DFT results

crystal	case	functional	remark	energy relative to the wurtzite phase [meV per formula unit]
rocksalt-structured GaN with 16.7% of its cation sites taken by Li and 16.7% by Nb	unstressed, disorder represented by a single Ga32Li8Nb8N48 quasirandom cell	r²SCAN+rVV10	this method missed its lab check	287.0
Sr+Ge co-substituted GaN in the zinc blende structure (cation site fractions: Sr 8.33%, Ge 8.33%)	unstressed, disorder represented by a single Ga40Sr4Ge4N48 quasirandom cell	r2SCAN	not checked against measurements	3.4
Na-doped rocksalt ZnO with 4.17% cation substitution and charge-compensating vacancies on 2.08% of the oxygen sites	unstressed, disorder represented by a single Zn46Na2O47 quasirandom cell	r²SCAN+rVV10	this method missed its lab check	107.3
rocksalt-structured Al0.75Sc0.25N with 4.17% of its cation sites taken by Zn and 4.17% by Zr	unstressed, disorder represented by a single Al32Sc12Zr2Zn2N48 quasirandom cell	PBEsol	the same calculation in r2SCAN+rVV10 missed its lab check	76.5
layered hexagonal (held flat) GaN with Mg on 4.17% of the cation sites and Sn on 4.17% of the cation sites	stress-free, one quasi-random Ga44Mg2Sn2N48 cell	r²SCAN+rVV10	not checked against measurements	450.3
(Be, Zr) co-doped layered hexagonal AlN with 16.7% Be and 16.7% Zr on the cation sites, layers held flat	unstressed, disorder represented by a single Al32Be8Zr8N48 quasirandom cell	PBEsol	not checked against measurements	135.2
layered hexagonal (held flat) GaN with Li on 8.33% of the cation sites and Ta on 8.33% of the cation sites	stress-free, one quasi-random Ga40Li4Ta4N48 cell	LDA	not checked against measurements	254.3
NaCl-type AlN with Dy substituting 25% of the cations	unstressed, disorder represented by a single Al36Dy12N48 quasirandom cell	PBEsol	the same calculation in r2SCAN+rVV10 missed its lab check	282.2
rocksalt-structured GaN with 8.33% of its cation sites taken by Mg and 8.33% by Ge	unstressed, disorder represented by a single Ga40Mg4Ge4N48 quasirandom cell	PBEsol	the same calculation in r2SCAN+rVV10 missed its lab check	720.7
Be+Hf co-substituted GaN in the zinc blende structure (cation site fractions: Be 12.5%, Hf 12.5%)	unstressed, disorder represented by a single Ga36Be6Hf6N48 quasirandom cell	HSE06 on r²SCAN+rVV10 geometries	not checked against measurements	11.5
Zn+Mo co-substituted GaN in the zinc blende structure (cation site fractions: Zn 37.5%, Mo 12.5%)	unstressed, disorder represented by a single Ga24Zn18Mo6N48 quasirandom cell	LDA	not checked against measurements; a structure has almost no gap, so the k-mesh may be too coarse; sensitive to the k-mesh or electronic state	-43.1